DFT results

r2SCAN meta-GGA run on Sr2Pt6GaGe (C2/m) finished: number of electrons in occupied 5d states per Pt atom = 9.2, centre of gravity of the occupied Pt 5d states with respect to the Fermi energy = -2.99 eV, number of electrons in occupied 4s states per Ga atom = 1.3, centre of gravity of the occupied Ga 4s states with respect to the Fermi energy = -7.17 eV, number of electrons in occupied 4p states per Ga atom = 2.4, centre of gravity of the occupied Ga 4p states with respect to the Fermi energy = -3.37 eV
r2SCAN+SOC run on SrLi2Br4 (C2/m, monoclinic) finished: spin splitting of the valence band = 0.00 meV, valence-band spin-splitting strength α_v = 0.00 eV Å, conduction band spin-splitting energy = 0.00 meV, spin-splitting coefficient α for conduction electrons = 0.00 eV Å